DFT results

ZrCp(NMe2)3 adsorbed on bare monoclinic HfO2(-111) (coverage 0.76 per nm², intact) was studied in ωB97M-V//r2SCAN+rVV10 (remark: not checked against measurements), where its E_ads (negative for stable adsorption) equals -3.52 eV.
Within r2SCAN+rVV10, the reaction Si-N + HF → Si-F + H-N of one molecule with one Si-N bond in Si-rich hydrogenated amorphous silicon nitride (a-SiN:H, 13 at.% H, Si52N56H16 supercell) (at one 1.75 Å bond picked for a low transition state, with the attacked Si bonded to 3 N and 1 Si, and the leaving N to 3 Si at angles of 113° and 116° to the bond, at the transition state) (remark: the glass is a bond-switching model; the attacked bond doesn't fully break) is found to have an interatomic distance from the attacked Si center to the leaving-group N of 1.82 Å, an internuclear distance r between the attacked silicon and the fluorine of the attacking molecule of 2.56 Å, a F(molecule)–H(transferred) distance of 1.22 Å and a distance between the leaving-group nitrogen and the transferring hydrogen of 1.22 Å.
the gas-phase reaction GeH3(tBu) → GeH4 + Me2C=CH2 was studied in PBE0-D3(BJ) (remark: not checked against measurements), where its enthalpy change of the reaction at 298 K equals 96.9 kJ mol⁻¹ and its entropy of reaction, ΔS_rxn (T = 298 K, P = 1 bar) equals 153 J/(mol K).
Within scalar-relativistic r2SCAN, the potassium–tungsten neutral-atom pair in isolation (lowest electronic state found, spin-unrestricted) is found to have a mean-square total spin ⟨S²⟩ at a distance of 1.3 Å of 3.77, a mean-square total spin ⟨S²⟩ at a distance of 1.4 Å of 3.77, a mean-square total spin ⟨S²⟩ at a distance of 1.5 Å of 3.77, a mean-square total spin ⟨S²⟩ at a distance of 1.6 Å of 3.78, a mean-square total spin ⟨S²⟩ at a distance of 1.8 Å of 8.79 and a mean-square total spin ⟨S²⟩ at a distance of 2 Å of 8.81.
a molecule of O2 occupying an interstice in an amorphous oxide of In and Ga in the atomic ratio 1:1 (at a site beside a void where it rests at charge 0 as a triplet O2 molecule, with O bonded to no metal, and O bonded to In at 2.44 Å, Fermi level at the conduction band minimum, against O2 gas) was studied in DD-PBE0 (remark: a learned potential made the glass; not checked against measurements, and a related check on crystals missed; without dispersion; one site in one model), where its defect formation energy, q = 0 equals 1.31 eV, its defect formation energy, q = -1 equals -0.23 eV and its defect formation energy, q = -2 equals -1.11 eV.
the aqueous oxidation of the Si-Ge bond of Si(GeH3)(OH)2-GeH3 (a cluster model of SiGe) by Cl2 (3 further explicit waters, etchant at 1 mol/L, one-step oxidation) was studied in r2SCAN-D4/SMD//B3LYP-D4 (remark: this method missed its lab check; the change with temperature is unreliable; ωB97M-V's barriers for Ge and SiGe are far above those from measured etch rates), where its per-bond log10 TST rate (rate in s⁻¹) for 1 M etchant at T = 80 °C equals 5.1.
one N atom replacing one O atom in amorphous In-Ga-Zn oxide (In:Ga:Zn atomic ratio 3:1:1) (at an O site originally bonded to In at 2.12 Å, In at 2.24 Å, In at 2.34 Å, In at 2.37 Å) was studied in DFT (r2SCAN) (remark: a learned potential made the glass; not checked against measurements, and a related check on crystals missed; one site in one model; includes a lasting rearrangement of the glass), where its (-1/+1) thermodynamic transition level above the valence band edge equals 0.87 eV.
An O atom (bonded to 4 In; 3.08 Å from the defect) at an O vacancy (charge +2; the missing O was bonded to 4 In and 1 Zn; nearest metals Zn at 2.2 Å, In at 2.5 Å, In at 2.6 Å, In at 2.7 Å and In at 2.8 Å) in a-InZnO (In:Zn = 5:1) was studied in DFT (r2SCAN) (remark: not checked against measurements; a learned potential made the glass; without the cell's charged background, about 0.2 eV higher per unit of positive charge; with the core hole its sign may differ), where its initial-state O 1s binding energy relative to the average for oxygen in the defect-free film equals 0.57 eV and its O 1s binding energy shift in the initial-state approximation, relative to the same atom without the defect equals 0.24 eV.
C bound to the Al vacancy in platinum dialuminide (Fm-3m) (C next to 4 Al and 1 Pt, host Pt displaced off the lattice sites, including the vacancy's formation, C taken from diamond, removed Al referred to the pure element) was studied in DFT (r2SCAN) (remark: not checked against measurements), where its heat of solution without zero-point correction equals 4.09 eV.
Within transition-state theory on optB88-vdW//r2SCAN+rVV10, the reaction BuSH → SBu* + H* (by S-H scission; BuSH = butanethiol) on a-InGaZnO4 (6.9 OH/nm²) (1.16 nm² cell, gas at 10 Pa) (remark: r2SCAN+rVV10 missed its lab check on sticking probabilities; a lower path may exist; one patch of a glass that a learned potential made; the slab has a lower form; with estimated vibrations) is found to have a log10 of the surface reaction rate constant relative to the adsorbed state, k in s⁻¹, T = 250 °C of 8.9.
the surface reaction SiH2I* → SiHI* + H* on the Si-terminated IrSi(011) surface (axes b < a < c) was studied in harmonic transition-state theory on rev-vdW-DF2 (remark: this method missed its lab check on barriers), where its log10(k_f/s⁻¹) at 200 °C equals 11.3, its log10(k_f/s⁻¹) at 300 °C equals 11.6, its log10(k_f/s⁻¹) at 400 °C equals 11.9 and its base-10 logarithm of the per-site reverse rate constant in s⁻¹ at 300 °C and unit coverages equals 9.2.
Within ωB97M-V/SMD//B3LYP-D4, the cleavage of the Si–O bond by NH3 in water for the SiF3-OSiH3 cluster model of SiO2 (3 further explicit waters, etchant at 1 mol/L, associative path) (remark: this method missed its lab check) is found to have an electronic energy of TS4 (Si–O bond cleavage) relative to the separated reactants of -57.7 kJ mol⁻¹ and a ΔE_el(separated reactants → product complex) of -79.1 kJ mol⁻¹.
Within harmonic transition-state theory on RPBE//rev-vdW-DF2, the reaction Ru(acac)3* + O* → Ru(acac)2* + CH3C(O)2CHC(CH3)O* on Ru(10-15) (acac: acetylacetonate) (remark: the saddle is only one stage's, and another may be higher; the barrier may be far too high, as the path may not begin at the reactant's lowest pose; DFT didn't follow the whole path) is found to have a common logarithm of the rate constant of the forward reaction in s⁻¹ per site, at 200 °C and unit coverages of -13.2, a common logarithm of the rate constant of the forward reaction in s⁻¹ per site, at 300 °C and unit coverages of -8.8, a common logarithm of the rate constant of the forward reaction in s⁻¹ per site, at 400 °C and unit coverages of -5.7 and a base-10 logarithm of the per-site reverse rate constant in s⁻¹ at 300 °C and unit coverages of -9.3.
the reaction CH2C(CH2)N* → CH2CN* + CH2* on Ni-terminated δ-Ni2Si(100) (axes b < a < c) was studied in harmonic transition-state theory on r2SCAN+rVV10//rev-vdW-DF2 (remark: the same calculation in rev-vdW-DF2 missed its lab check on barriers), where its log10(k_f/s⁻¹) at 200 °C equals -0.7, its log10(k_f/s⁻¹) at 300 °C equals 1.8, its log10(k_f/s⁻¹) at 400 °C equals 3.5 and its base-10 logarithm of the per-site reverse rate constant in s⁻¹ at 300 °C and unit coverages equals 3.7.
the O-transfer step from adsorbed PF2O to the Rh(211) surface, PF2O* → PF2* + O* was studied in rev-vdW-DF2, where its stretched O-P bond length in the TS geometry (bond breaking) equals 2.55 Å, its imaginary frequency of the transition state (magnitude, rigid slab) equals 87 cm^-1, its q_Bader(ads) at the TS equals -0.63 e and its zero-point energy correction to the forward activation energy equals -0.04 eV.
the aluminum–lanthanum neutral-atom pair in isolation (lowest electronic state found, spin-unrestricted) was studied in scalar-relativistic r2SCAN, where its net number of unpaired electrons at 2.2 Å equals 0.00 and its net number of unpaired electrons at 2.4 Å equals 4.